| Compound | Space group | Case | Functional | Remark | Result |
|---|---|---|---|---|---|
| GaAl7N8 | Cm | B on Al's site, an ordered alloy, on the 4b site with 4 N neighbours at a mean 1.89 Å | DFT (r2SCAN) | - | distance from the B atom to its nearest neighbour, N (charge +1) 1.61 Å; displacement of the B atom from the lattice site (charge +1) 0.09 Å |
| monoclinic Al3 N4 Y1 | Cm, monoclinic | aluminum-site boron (B_Al), an ordered alloy, on the 2a site with 4 N neighbours at a mean 1.92 Å | DFT (r2SCAN) | this charge state isn't settled | distance from the B atom to its nearest neighbour, N (charge +3) 1.47 Å; displacement of the B atom from the lattice site (charge +3) 0.33 Å; distance from the B atom to its nearest neighbour, N (charge +1) 1.46 Å; displacement of the B atom from the lattice site (charge +1) 0.74 Å |